{"compound": "LaHCl₂", "space_group": "R3m, #160", "system": "2D form, 3 layers", "method": "r2SCAN+D3(BJ)-ATM+SOC", "remark": "doubtful", "electron affinity [eV]": 3.28}
{"compound": "Zr₂FeRuCo₈", "space_group": "P4̄m2, #115", "method": "SOGGA11", "remark": "doubtful: it includes the strain energy of another functional's geometry", "enthalpy of mixing ΔH_mix from the F4̄3m end members ZrFeCo₄ and ZrRuCo₄ [meV/atom]": 1.036}
{"compound": "Ag2HgSnS3Te", "space_group": "Cm", "method": "SG4", "computed E_g [eV]": 0.00}
{"compound": "Nb₆WC₂N₅", "space_group": "P1, #1", "system": "neutral nitrogen monovacancy (site 3 of 5), 28-atom cell", "method": "r²SCAN", "mean outward relaxation of the nearest neighbours around the defect [angstrom]": 0.023, "largest atomic shift in the host crystal [angstrom]": 0.028}
{"compound": "YAu₈Al₂ (110)", "space_group": "C2/m, #12", "system": "4.0 Å film", "method": "PBEsol", "E_surf [J m⁻²]": 1.10}
{"compound": "breyite (CaSiO3)", "space_group": "P-1", "method": "r²SCAN", "a [angstrom]": 6.653, "unit-cell edge length b [angstrom]": 6.696, "c [angstrom]": 9.275}
{"compound": "V₄InC₂Sb (112̄0)", "space_group": "P6̄m2, #187", "system": "6.1 Å film", "method": "HISS", "work function Φ [eV]": 4.18}
{"compound": "MnW₂B₄", "space_group": "Immm, #71", "method": "r²SCAN", "net magnetization [Bohr magnetons per atom]": 0.43}
{"compound": "Mn₆Fe₆Co₂Ni", "space_group": "Cm, #8", "method": "RPA@r2SCAN", "remark": "doubtful: it includes the strain energy of another functional's geometry", "enthalpy of mixing ΔH_mix from the R3m end members Mn₂Fe₂Ni and Mn₂Fe₂Co [meV/atom]": 7.261}
{"compound": "Sc3CoCu2", "space_group": "Cmmm", "system": "(010) surface, 13.4 Å film", "method": "HSE12s", "work function Φ [eV]": 3.66}
{"compound": "VMoP₂ (101̄0)", "space_group": "P3̄m1, #164", "system": "10.9 Å film", "method": "AM05", "work function Φ [eV]": 4.63}
{"compound": "Sr₂GaSbP (100)", "space_group": "P2₁/m, #11", "system": "13.9 Å film", "method": "PBEsol", "DOS near E_F (about ±0.2 eV) [states/eV per atom]": 0.343}
{"compound": "ordered In₀.₆Al₀.₄As₀.₂Sb₀.₈ (100)", "space_group": "C2, #5", "system": "19.8 Å film", "method": "HSE06", "E_surf [J m⁻²]": 0.70}
{"compound": "KYO2", "space_group": "P63/mmc", "system": "(11-20) surface, 6.9 Å film", "method": "r²SCAN", "electron affinity [eV]": 0.79}
{"compound": "CuTiO₃", "space_group": "P1̄, #2", "system": "neutral titanium-on-copper antisite defect, 30-atom cell, from the pure elements", "method": "PBEsol", "remark": "doubtful", "formation energy E_f [eV]": -6.55}
{"compound": "CaCu₂AlS₄", "space_group": "I4̄2m, #121", "system": "neutral sulfur-on-aluminum antisite defect, 32-atom cell", "method": "r2SCAN+D3(BJ)-ATM", "DOS near E_F (about ±0.4 eV) [states/eV per atom]": 0.291}